DFT results

Formula, System, Functional, Adsorption-induced deformation energy of the surface [eV], Adsorbate contribution to the deformation energy [eV], Interaction energy between the distorted adsorbate and distorted surface [eV], Nonlocal correlation contribution to the adsorption energy (dispersion) [eV]
SiH(NMe2)3 adsorbed on α-cristobalite SiO2(101) with 4.9 single silanols per nm², associative (non-dissociative) adsorption at 0.61 nm⁻², r2SCAN+rVV10, 0.23, 0.10, -1.29, -0.49